| Crystal | Symmetry | System | Functional | Elastic stiffness c13 [GPa] | Elastic stiffness c33 [GPa] | Elastic stiffness c44 [GPa] | Poisson's ratio (Voigt–Reuss–Hill average) | Longitudinal sound velocity vl (polycrystalline) [km/s] | vt (polycrystal) [km/s] |
|---|---|---|---|---|---|---|---|---|---|
| InGa3P2As2 | R3m | at 8 GPa | GGA-PBEsol | 67.64 | 191.0 | 34.36 | 0.325 | 5.463 | 2.782 |